Crystal  Space group  Theory  Remark  E_mix (ref. Nb2OC and Nb2OSi, both Imm2) [meV atom⁻¹]
Nb6O3Si2C  C2  DFT (PBE)  doubtful: it includes the strain energy of another functional's geometry  92.42